compound, method, electron barrier from In0.125Al0.875As0.5625Sb0.4375 into In0.625Al0.375As [eV], hole barrier from In0.125Al0.875As0.5625Sb0.4375 into In0.625Al0.375As [eV], calculated energy gap of In0.125Al0.875As0.5625Sb0.4375 [eV], calculated energy gap of In0.625Al0.375As [eV]
In0.125Al0.875As0.5625Sb0.4375/InxAl1−xAs (x = 0.625) heterojunction on a (110) InP substrate, HSE06 + SOC, -0.490, 0.169, 1.482, 1.162